We ran SevenNet-l3i5 (machine-learned potential) on rhombohedral AlGaIn2Se6 (No. 146) and found that its energy of formation is -0.50 eV/atom.
We ran vdW-DF-cx on rhombohedral Mg2PI (No. 160) and found that its energy of formation is -0.75 eV/atom.